First-principles data

1. Ag7Zn(P2O7)4 (C2): HSE06 hybrid DFT calculated band gap 2.02 eV
2. bismuth indium selenide Bi2In4Se9 (P2_1/m): HSE06+D3 calculated band gap 1.75 eV
3. Hg8Cd7TiTe8S8 (P1): r2SCANh calculated band gap 0.29 eV
4. La-Mg-Bi compound La2MgBi2 (I4/mmm): r2SCAN meta-GGA calculated band gap 0.00 eV